Simulation summary

HSE predicts that a substitutional cobalt atom in Si (charge -2, spin 3/2, about Td symmetry, nucleus: Si with 1 Co at 2.31 Å and 3 Si at 2.34 to 2.35 Å, 2.31 Å from the atom with the most spin, mean of 4 alike) (remark: sensitive to the k-mesh) has a spin density integrated over the atom's Voronoi cell of 0.052 electrons, a spin-up minus spin-down p occupation in the atom's PAW sphere of -0.002 electrons and an atomic d spin population ρ$_{d}$ (PAW sphere) of 0.005 electrons.